Calculations on Cr2NiAu3Pd2 [Fmmm] with PBEsol yield a mixing enthalpy with respect to P4/mmm CrAu2Pd and P4/mmm CrNi2Pd of 47.49 meV/atom, a VRH Poisson's ratio of 0.328, an isotropic aggregate V_P of 4.455 km s⁻¹, a polycrystalline transverse sound velocity of 2.255 km s⁻¹ and an elastic-constant Debye temperature T_D of 306.8 K.

With optB88-vdW, we obtain for AuCrNiPd [Pmmm] (remark: doubtful: it includes the strain energy of another functional's geometry) a mixing enthalpy with respect to P4/mmm CrAu2Pd and P4/mmm CrNi2Pd of 36.69 meV/atom.